| Compound | Case | Theory | Remark | Result |
|---|---|---|---|---|
| O(2×2)/Ru(0001) surface with hcp-site O at 1/4 ML coverage | surface Ru atom (bonded to 9 Ru, and to N of the adsorbate; 1.2 Å below the adsorbate-free surface's top heavy atom) beside intact adsorbed BuNH2, surface coverage 0.99 nm⁻² | PBEsol ΔSCF on r2SCAN+rVV10 geometries | its lab check passed, but had no case like this | core-level Ru 3d5/2 binding energy (from the Fermi level, calibrated to one measured line) 279.75 eV; core-level Ru 3d5/2 binding-energy shift (relative to the substrate's own line) -0.25 eV |
| RuAl(110) (clean surface) | surface Ru atom (bonded to 6 Al and 4 Ru, and to N of the adsorbate; 0.2 Å above the adsorbate-free surface's top heavy atom) beside intact adsorbed SiMe3(NMe2), surface coverage 1.00 nm⁻² | RPBE ΔSCF on r2SCAN+rVV10 geometries | its lab check passed, but had no case like this; its calibration, in a metal, may not carry over | core-level Ru 3d5/2 binding energy (from the Fermi level, calibrated to one measured line) 278.83 eV |